| compound | symmetry | system | theory | remark | result |
|---|---|---|---|---|---|
| the reaction HCHO* → HCO* + H* on Ru(0001) precovered with 1.3 dmbd per nm² | - | 1.59 nm² cell, dmbd: 2,3-dimethylbutadiene | r2SCAN+rVV10//rev-vdW-DF2 | the same calculation in rev-vdW-DF2 missed its lab check on clean surfaces' barriers; the clean surface's cell may differ in width | ΔE$_a$,app (covered − clean), with gas-phase reference states -0.04 eV |
| O interstitial in amorphous Ga-Zn-O (Ga:Zn = 1:2) | - | at a site where it rests at charge 0 as a peroxide ion, with O bonded to Zn at 1.96 Å, Ga at 1.98 Å, and O bonded to Ga at 1.89 Å, Zn at 2.08 Å, Fermi level at the conduction band minimum, against ½O2 | HSE06 | a learned potential made the glass; not checked against measurements, and a related check on crystals missed; one site in one model | formation energy in charge state 0 1.17 eV; formation energy in charge state -2 -2.15 eV |
| GaAlSb2 | P-4m2 | Co on Ga's site, an ordered alloy | DD-RSH-CAM | this charge state isn't settled | shortest Co–Sb bond length, q = -1 2.65 Å; off-centre displacement of the Co atom at charge -1 0.01 Å |
| elementary step Si$_2$H$_6$_ad → 2 SiH$_3$_ad on Rh(211) with a Cl precoverage of 5.6 × 10¹⁴ atoms/cm² | - | 1.07 nm² cell | rev-vdW-DF2 | this method missed its lab check on clean surfaces' barriers; an adsorbed state may be short-lived; only a state on top of the layer, and a chemisorbed one may have been missed; it may split as it lands; the path may rise further; only an estimate, as no saddle converged; the top lies below the separated reactants or products | activation barrier relative to the adsorbed reactant -0.04 eV |